Calculated properties

diamond cubic Si (Fd-3m), S on Si's site next to interstitial Ni, charge +1, spin 1/2, about C1 symmetry; PBEsol on HSE06 geometries; N↑ − N↓ summed over all Ni atoms: 0.16 electrons; N↑ − N↓ summed over all S atoms: 0.06 electrons; N↑ − N↓ summed over all Si atoms: 0.79 electrons